Calculated properties

Ir2Te2IBr (space group Pmm2) by LAK => calculated LAK meta-GGA bandgap Eg 0.00 eV
Mg₂MnSbN (space group P4/mmm) by LAK => calculated LAK meta-GGA bandgap Eg 0.12 eV